CuNi2Y2LaSi5Se (space group Pmmn) by r2SCAN, for its lowest face → surface energy 0.18 J/m², work function 4.42 eV